Calculated properties

At the r²SCAN level, the asymmetric 50.1° grain boundary (2 -3 0)/(-2 8 -7) (Σ39) in bcc W (remark: not checked against measurements) shows a grain boundary formation energy of 2.84 J m⁻².
According to r²SCAN, the Σ25 (430)[001] symmetric tilt grain boundary in bcc Nb (remark: this method missed its lab check) has a grain boundary formation energy of 0.705 J m⁻² and an interfacial excess volume per unit area of 0.13 Å.